Simulation summary

Calculations on AgPd₆Sc in P4/mmm with r2SCAN yield a resistivity times mean free path along worst axis of 12.8 ×10⁻¹⁶ Ω m². Calculations on Sn₃IrLa₃Ge₂ in P-62m with r2SCAN yield a resistivity times mean free path along worst axis of 32.3 ×10⁻¹⁶ Ω m².